Calculated properties

compound; case; functional; remark; In 3d core-level binding energy shift relative to the In average in the defect-free film [eV]
amorphous InGaZnO4; "In atom (with a share of the trapped electrons; neighbours O at 2.19, 2.33, 2.37 and 2.40 Å; nearest metal Zn at 2.68 Å; 2.04 Å from the defect) at an O vacancy holding one H (charge -1; as H on metal; the missing O was bonded to 1 In, 1 Ga and 2 Zn; nearest metals Ga at 2.0 Å, In at 2.1 Å, Zn at 2.3 Å, Zn at 2.4 Å and In at 3.6 Å)"; HSE06 ΔSCF on r2SCAN geometries; "not checked against measurements; a learned potential made the glass; it may ionize in a larger cell; metals trap two of the electrons, and in HSE06 such forms are almost never as stable as charge +1; without the cell's charged background, about 0.2 eV higher per unit of positive charge"; -0.47